Ni(OH)(H2O)5⁺ (aq) (octahedral structure, 2S + 1 = 3) was studied in B3LYP-D4/C-PCM with no outer waters, where its bond length from Ni to hydroxide equals 1.971 Å and its bond length from Ni to water equals 2.124 Å.